A Zn atom (bonded to 4 O; 3.20 Å from the defect) at interstitial H (charge +1; as a hydroxyl; nearest metals Zn at 2.5 Å, Zn at 2.6 Å, In at 2.8 Å, Zn at 2.9 Å and Zn at 3.0 Å) in amorphous In-Ga-Zn oxide (In:Ga:Zn = 2:1:2) was studied in HSE06 on r2SCAN geometries (remark: such values missed their lab check; a learned potential made the glass), where its C_Q(⁶⁷Zn) equals 20.4 MHz.
Within LAK on r2SCAN geometries, a Zn atom (bonded to 4 O; 1.72 Å from the defect) at an O vacancy (charge 0; the missing O was bonded to 1 In, 1 Ga and 2 Zn; nearest metals Zn at 1.4 Å, Zn at 1.7 Å, In at 2.3 Å, Ga at 2.7 Å and Ga at 3.1 Å) in amorphous InGaZnO4 quenched at 3 K/ps (remark: such values missed their lab check; a learned potential made the glass; includes a lasting rearrangement of the glass) is found to have a C_Q(⁶⁷Zn) of 15.7 MHz.